Formula; Symmetry; System; Functional; Remark; Axial ⁹¹Zr hyperfine coupling b (A∥ = a + 2b) [MHz]
baddeleyite (zirconia); -; Sc–C complex (Sc_Zr–C_O), charge +1, spin 1, on the O site with 3 Zr at a mean 2.09 Å, about C1 symmetry, nucleus: Zr with 6 O at 2.10 to 2.23 Å and 1 C at 2.37 Å, 2.37 Å from the atom with the most spin; PBEsol on HSE06 geometries; the isotropic part lacks core polarization; -6.02
monoclinic hafnium oxide; P2_1/c; Zr–In complex (Zr_Hf–In_Hf), charge 0, spin 1/2, about C1 symmetry, nucleus: Zr with 7 O at 2.02 to 2.27 Å, part of the defect, 3.87 Å from the atom with the most spin; PBEsol on HSE06 geometries; the isotropic part lacks core polarization; -0.06
HfZrO4; Pc; Sc on Hf's site next to W on Hf's site, polar orthorhombic phase, Hf and Zr in alternate (001) planes, charge 0, spin 1/2, about C1 symmetry, nucleus: Zr with 7 O at 2.03 to 2.27 Å, 3.41 Å from the atom with the most spin; HSE06; "hardly checked against measurements for such a metal; the isotropic part lacks core polarization"; -0.73
ZrSiO4; I41/amd; Al on Si's site next to a vacancy of O, charge 0, spin 1/2, about Cs symmetry, nucleus: Zr with 8 O at 2.12 to 2.28 Å, 3.63 Å from the atom with the most spin; HSE06; the isotropic part lacks core polarization; -1.58